Simulation summary

Formula  Space group  Functional  Modulus of rigidity (Hill average) [GPa]  Hill Young's modulus E<sub>H</sub> [GPa]  Elastic constant C<sub>11</sub> [GPa]  Elastic constant C<sub>12</sub> [GPa]  Elastic constant C<sub>13</sub> [GPa]  Elastic constant C<sub>33</sub> [GPa]
MgZnIn4O8  R3m  MACE-MPA-0 (machine-learned potential)  53.24  141.0  221.4  101.6  86.76  211.3